Calculated properties

[r²SCAN+rVV10] Sb4SnTe7 in No. 164, T/K = 300: lattice thermal conductivity (a) = 1.6 W/(m K), lattice thermal conductivity (b) = 1.6 W/(m K)